DFT results

rev-vdW-DF2//r2SCAN+rVV10 run on clean Si(001)-2×1, strained by +3.0% in its plane, neutral N atom on Si's site, 2.51 nm² cell (remark: r2SCAN+rVV10 missed its lab check; a bare dimer is flat rather than buckled in some state; includes a rearrangement of the surface; on this stretched face a flat dimer may be lower; the dopant has lost some of that site's bonds) finished: E_seg, 9th → 2nd layer (negative if favorable) = -1.24 eV